With DFT-PBE, we obtain for a (110) slab of chalcopyrite copper indium sulfide (I$\bar{4}$2d, no. 122) (7.9 Å thick layer) a surface energy of 0.4 J/m².

With EAM (force field), we obtain for a (11$\bar{2}$0) slab of CoFe (R$\bar{3}$m, no. 166) (6.2 Å thick layer) a surface energy of 2.0 J/m².